formula & case & method & remark & result \\
\hline
the reaction AlH(CH3)2* → AlH(CH3)* + CH3* on Al-terminated θ-CuAl2(001) precovered with 2.2 acac per nm² & 1.83 nm² cell, acac: acetylacetonate & harmonic transition-state theory on RPBE//rev-vdW-DF2 & the surface itself rearranges; the layer rearranges into a higher form than its reference, and a lower one may exist; the layer has a lower arrangement that the search missed; counts from the reactant's rearranged layer & log10 of the backward rate constant in s⁻¹ (300 °C, per site at unit coverages) 13.1 \\
4H-SiC & O atom occupying a C lattice site, 4H polytype, charge +2, on the C site with 4 Si at 1.88 to 1.90 Å & r²SCAN & such values missed their lab check & initial-state C 1s binding-energy shift from the perfect crystal (mean over 12 atoms 3.1 Å from the defect's centre) 0.97 eV \\
stack of HfO2 on GaN(0001) & interface 2, the N face, (000-1), of GaN against HfO2 & r²SCAN & one small model of the interface; the same calculation in HSE06 missed its lab check & valence band offset (VBM of GaN less that of amorphous HfO2) 0.50 eV; conduction band offset (CBM of amorphous HfO2 less that of GaN) 1.58 eV \\
amorphous SiO$_{2}$ containing one OH for every six silicon atoms (simulated as Si$_{36}$O$_{75}$H$_{6}$) & one CO2 molecule, at one cell's bottleneck, in a ring of 9 Si and 9 O atoms, centred 1.22 Å from the nearest atom of the undisturbed glass, closest contact C to O 2.44 Å, at the transition state & r2SCAN+rVV10 & the glass is a bond-switching model; a lower path may be missing & harmonic wavenumber of the guest with the glass held still (highest mode) 2420 cm-1; harmonic wavenumber of the guest with the glass held still (2nd highest mode) 1360 cm-1; harmonic wavenumber of the guest with the glass held still (3rd highest mode) 630 cm-1; harmonic wavenumber of the guest with the glass held still (4th highest mode) 610 cm-1; harmonic wavenumber of the guest with the glass held still (5th highest mode) 250 cm-1; harmonic wavenumber of the guest with the glass held still (6th highest mode) 210 cm-1 \\